Formula	Case	Method	Remark	Result
α-cristobalite SiO2(101) surface with 4.9 single silanol groups per nm²	surface O atom (bonded to H and Si, and to Hf of the adsorbate; level with the adsorbate-free surface's top heavy atom) beside the adsorbed product of the step O-Hf(C5H5)(NMe2)2* + NH3 → O-Hf(NH2)(NMe2)2* + CpH (earlier: HfCp(NMe2)3 binds at O-H and loses NMe2 as HNMe2), coverage = 0.61/nm2	r2SCAN ΔSCF on r2SCAN+rVV10 geometries	its lab check passed, but had no case like this; the product may have lower forms	O 1s binding energy (referenced to the vacuum level of the adsorbate-free surface, calibrated to one measured line) 538.96 eV; oxygen 1s core-electron binding energy shift (ΔCEBE) from the same level in the substrate 0.99 eV; initial-state part of BE(O 1s) − BE(substrate O 1s) 0.83 eV; final-state term of ΔE_B(O 1s) relative to the substrate peak 0.16 eV
clean monoclinic HfO2(-111) surface	O atom (bonded to H and C, and to Hf of the surface; donating an H bond to O) of intact adsorbed EtOH, coverage = 0.76/nm2	PBEsol ΔSCF on r2SCAN+rVV10 geometries	its lab check passed, but had no case like this	O 1s binding energy (referenced to the vacuum level of the adsorbate-free surface, calibrated to one measured line) 537.81 eV; oxygen 1s core-electron binding energy shift (ΔCEBE) from the same level in the substrate 2.15 eV
bare α-Al2O3(0001)	surface O atom (bonded to 3 Al, and to Al of the adsorbate; level with the adsorbate-free surface's top heavy atom; one of 3 alike) beside reacted AlHMe2 (split into CH3Al (on O), H (on Al) and CH3 (on Al)), coverage 0.73 per nm²	r2SCAN ΔSCF on r2SCAN+rVV10 geometries	its lab check passed, but had no case like this; other products may be lower	O 1s binding energy (referenced to the vacuum level of the adsorbate-free surface, calibrated to one measured line) 536.15 eV; oxygen 1s core-electron binding energy shift (ΔCEBE) from the same level in the substrate 0.81 eV; initial-state part of BE(O 1s) − BE(substrate O 1s) 0.65 eV; final-state term of ΔE_B(O 1s) relative to the substrate peak 0.16 eV